formula; space group; functional; mean interatomic distance between ruthenium and its 11 nearest neighbouring atoms [Å]
Ni2Ru2PdPtSi3; #38; PBEsol; 2.690